DFT results

Task: estimate the HISS result for interstitial O2 in low-density a-InGaZnO4 (5.24 g/cm³) (void-adjacent site where it sits as triplet O2 in charge state 0, neither O bonded to a metal) (remark: a learned potential made the glass; not checked against measurements, and a related check on crystals missed; one site in one model; includes a lasting rearrangement of the glass).
Answer: Ec − ε(0/-2) 0.68 eV, Ec − ε(0/-1) 0.89 eV and Ec − ε(-1/-2) 0.46 eV